Calculated properties

r2SCAN run on Cu2CdGeS4 [I-42m], (001) surface, ending in half a plane of Cu over 2 S finished: theoretical gap at face = 0.76 eV
r2SCAN+rVV10 run on lanthanum diselenide(10-1) surface [P21/c], top layer La, then Se finished: theoretical gap at face = 0.44 eV
r2SCAN run on gamma-copper molybdate(001) surface, top layer O, then O, Cu, O, O, Mo, Cu, O, O, Mo, 2 O, O and O finished: theoretical gap at face = 0.82 eV
r2SCAN run on sodium pyrosulfate(010) surface [P-1], top layer O, then O and Na finished: theoretical gap at face = 5.85 eV
r2SCAN+rVV10 run on MgMnSe2(001) surface [P-4m2], top layer half a layer of Mn, then Se finished: theoretical gap at face = 1.97 eV
r2SCAN run on CaAlTaO5 [C2/c], (001) surface, ending in half a plane of CaAlO over O finished: theoretical gap at face = 4.06 eV
r2SCAN run on Li4Al3Ge3O12Br sodalite(110) surface, top layer half a layer of AlGe, then 2 O finished: theoretical gap at face = 3.72 eV
r2SCAN+rVV10 run on α-lead(II) oxide(001) surface [P4/nmm], top layer Pb, then 2 O finished: theoretical gap at face = 1.49 eV
r2SCAN+U run on Rb2NaMoF6(110) surface [Fm-3m], top layer 2 F, then Rb2NaMoF2 finished: theoretical gap at face = 3.48 eV
r2SCAN+rVV10 run on BaTm2S4(001) surface [Pnma], top layer S, then BaS (remark: 4f levels left out) finished: theoretical gap at face = 1.86 eV
r2SCAN run on TbO(OH) [P21/m], (100) surface, ending in H over 2 O (remark: 4f levels left out) finished: theoretical gap at face = 4.34 eV
r2SCAN run on clinopyroxene MgGeO3 [C2/c], (010) surface, ending in 2 O over Mg finished: theoretical gap at face = 3.45 eV